Calculated properties

DFT-r2SCAN gives intermetallic U2NiZnSn2 (space group P-6m2) (+3% (0001) biaxial strain, out-of-plane dimension fixed) a density of states within about 0.2 eV of the Fermi energy of 0.824 states/eV per atom, a spin polarisation of the electronic states near the Fermi level of 42.22 %, a max. atomic spin moment m_s of 2.905 μB, an energy difference ΔE with respect to the unstrained lattice of 24.39 meV per atom and an average of the two in-plane principal stresses (tension taken as positive) of 6.129 GPa.

MGGAC gives Sn3VS2Se6 (space group P3m1) a magnetic moment of 0.09 μ_B/atom.

DFT-HSE06 predicts that V3IrN (space group Pm-3m) (on the lattice of Fe3IrN) has a computed bandgap energy of 0.00 eV.

SevenNet-l3i5 (machine-learned potential) predicts that intermetallic Cr4CoRh (space group F-43m) has a formation energy of 0.04 eV/atom.

DFT-r2SCAN gives Al5SeS4 (space group Immm) (at the lattice parameters of Sc5SeS4) a density of states within about 0.2 eV of the Fermi energy of 0.404 states/eV per atom.

DFT-r2SCAN gives GeSb (space group Pmna) a volume per atom of 24.2 Å³/atom.

rVV10 predicts that C16H4Cl4N4 (space group P-1) (1.5 GPa) has a computed bandgap energy of 1.48 eV.

DFT-r2SCAN predicts that Sr2SnGeO6 (space group C2/m) (at the lattice parameters of Sr2SnRuO6) has a mean nearest-neighbor separation of 2.086 Å and an average Ge-site bond length (6 nearest neighbors) of 1.940 Å.

PET-OMAD-S (machine-learned potential) gives intermetallic SrTiIrGa (space group F-43m) a compression modulus of 112 GPa.

DFT-r2SCAN predicts that cesium silver cadmium sulfide (CsAgCdS2) (space group I-4m2) has a hole conductivity effective mass (directional harmonic mean) of 0.769 m_e and a median optical excitation energy of 6.266 eV.

SCAN gives molybdenum silicide (Mo2Si) (space group P-31m) (+1.5% equibiaxial strain in (0001)) a density of states within about 0.2 eV of the Fermi energy of 0.436 states/eV per atom.

AM05 predicts that intermetallic Ca2Mg3Cu2 (space group C2/m) (remark: doubtful: it includes the strain energy of another functional's geometry) has a formation energy of -0.05 eV/atom.

r2SCAN-L gives intermetallic RuAg (space group Pm-3m) a volume per atom of 15.6 Å³/atom.

PET-OMat-S (machine-learned potential) gives filled β-cristobalite-type CsTaN2 (space group Fd-3m) a lowest q = 0 optical phonon frequency ν_opt (minus sign if imaginary) of -91.14 cm^-1.

mTASK gives C2P2Te3 (space group Pnma) a computed bandgap energy of 0.60 eV.

DFT-PBEsol predicts that yttrium scandium indium nitride (YSc2In2N5) (space group R3m) (under uniaxial strain of +0.75% in the [0001] direction) has a conduction-band effective mass of 0.54 m_e.